Computed values

| Compound | Case | Method | Remark | O 1s BE shift (initial state only) vs. mean O BE of the defect-free film [eV] | Initial-state ΔBE(O 1s) vs. the same atom without the defect [eV] |
|---|---|---|---|---|---|
| amorphous InGaZnO4 (cooled at 270 K/ps) | O atom (neighbours Ga at 1.83 Å (which has 4 O), Ga at 1.86 Å (3 O), Zn at 1.97 Å (4 O); 3.02 Å from the defect) at an O vacancy (charge 0; the missing O was bonded to 1 In, 1 Ga and 1 Zn; nearest metals Zn at 1.3 Å, Ga at 2.0 Å, In at 2.4 Å, Ga at 3.2 Å and Ga at 3.5 Å) | r²SCAN | not checked against measurements; a learned potential made the glass; with the core hole its sign may differ | 0.33 | 0.59 |